Q: What does r²SCAN give for Sc4Au4SnGe3 (space group P-43m)?
A: The bulk modulus is 106 GPa.

Task: estimate the PET-OMat-S (machine-learned potential) result for cubic calcium zinc chromium sulfide (CaZnCr₄S₈) (space group No. 216).
Answer: bulk modulus 76 GPa

Q: What does PBEsol give for orthorhombic AlGaB₂N₄ (space group No. 38)?
A: The bulk modulus is 267 GPa.

Q: What does PET-OMat-S+D3(BJ) (machine-learned potential) give for InAlSbAs (space group P3m1)?
A: The bulk modulus is 53 GPa.

Task: estimate the Stillinger-Weber (force field) result for monoclinic zinc cadmium mercury sulfide (Zn₃Cd₂HgS₆) (space group No. 6).
Answer: bulk modulus 75 GPa

Task: estimate the PET-MAD-S 1.6 (machine-learned potential) result for orthorhombic SnSi₉Ge₂ (space group No. 42).
Answer: bulk modulus 74 GPa

Task: estimate the PET-OMat-S (machine-learned potential) result for tetragonal palladium sulfide (PdS) (space group No. 131).
Answer: bulk modulus 95 GPa

Q: What does MACE-MPA-0 (machine-learned potential) give for tetragonal Ta₂SiC (space group No. 123)?
A: The bulk modulus is 212 GPa.

Task: estimate the PET-MAD-S 1.6 (machine-learned potential) result for Hf4PtCd (space group C2/m).
Answer: bulk modulus 120 GPa

Q: What does PET-MAD-S 1.6 (machine-learned potential) give for monoclinic Pb₃S₂Se (space group No. 12)?
A: The bulk modulus is 53 GPa.

Task: estimate the PET-OMAD-S+D3(BJ) (machine-learned potential) result for Bi2Sb6SeSTe10 (space group Pm).
Answer: bulk modulus 48 GPa

Task: estimate the PBEsol result for In3GaSb4 (space group P-43m).
Answer: bulk modulus 46 GPa

Q: What does LDA give for monoclinic tantalum niobium chloride (TaNbCl₈) (space group No. 5)?
A: The bulk modulus is 25 GPa.

Task: estimate the PET-OMat-S (machine-learned potential) result for tetragonal cesium lead cadmium bromide (Cs₂PbCdBr₆) (space group No. 123).
Answer: bulk modulus 21 GPa

Q: What does PBEsol give for tetragonal Pb₂SeS (space group No. 123)?
A: The bulk modulus is 57 GPa.

Task: estimate the MACE-MPA-0 (machine-learned potential) result for Ag3Cu3In2 (space group Pmm2).
Answer: bulk modulus 84 GPa

Task: estimate the PBEsol result for Hf3ZrN4 (space group C2/m).
Answer: bulk modulus 282 GPa

Task: estimate the MACE-MPA-0 (machine-learned potential) result for triclinic Mg₄SnGeSi₂N₈ (space group No. 1).
Answer: bulk modulus 146 GPa

Q: What does PBEsol give for cubic Ge₃N₄ (space group No. 220)?
A: The bulk modulus is 188 GPa.
In the lab, Ge3N4 (γ, spinel, Fd-3m) shows a bulk modulus of 295 GPa (equation of state).

Q: What does PBEsol give for orthorhombic hafnium titanium nitride (HfTi₂N₃) (space group No. 71)?
A: The bulk modulus is 287 GPa.

Q: What does PET-OMat-S (machine-learned potential) give for tetragonal tungsten ruthenium nitride (WRuN) (space group No. 129)?
A: The bulk modulus is 325 GPa.

Q: What does SevenNet-0 (machine-learned potential) give for hexagonal intermetallic ThRhAl (space group No. 189)?
A: The bulk modulus is 121 GPa.

Task: estimate the SevenNet-0 (machine-learned potential) result for tetragonal intermetallic Ni₂Cu₃Al₅ (space group No. 123) (remark: doubtful: it relaxed to a cell whose proportions differ from the given one's by over 8%).
Answer: bulk modulus 117 GPa

Task: estimate the PET-OMAD-S (machine-learned potential) result for trigonal HfWCN (space group No. 156).
Answer: bulk modulus 286 GPa